1. S3 Te1 Zn4 (space group Amm2): DFT (r2SCAN) enthalpy of formation -0.83 eV atom⁻¹
2. Zr6AuSn (space group Pm-3): N12 enthalpy of formation -0.39 eV atom⁻¹
3. Ta2Al (space group Cmcm): hybrid DFT (HSE06) enthalpy of formation -0.20 eV atom⁻¹; vs observed: Ta2Al (P42/mnm): formation enthalpy -34.2 kJ/mol (298 K, Knudsen effusion mass spectrometry)
4. Al1 K1 S2 (space group I-4m2): WC (remark: doubtful: it includes the strain energy of another functional's geometry) enthalpy of formation -1.26 eV atom⁻¹
5. Ag2 Ca1 Ga4 Y1 (space group Amm2): PET-OMat-S (machine-learned potential) enthalpy of formation -0.43 eV atom⁻¹
6. As2 Ca1 Cd2 (space group I4/mmm): DFT (r2SCAN) enthalpy of formation -0.53 eV atom⁻¹
7. B4 Ta2 V1 (space group Immm): DFT (r2SCAN) enthalpy of formation -0.79 eV atom⁻¹
8. TiWN2 (space group P-6m2): DFT (LDA) (remark: doubtful: it includes the strain energy of another functional's geometry) enthalpy of formation -1.43 eV atom⁻¹